DFT results

We ran r²SCAN on GaAlAs2 (010) (Cm, monoclinic) (4.0-Å-thick slab) (remark: doubtful: it includes the strain energy of another functional's geometry) and found that its surface energy per unit area is 0.61 J/m². We ran GGA-PBE on Al3Ag (010) (C2/m, monoclinic) (7.4-Å-thick slab) and found that its surface energy per unit area is 0.82 J/m².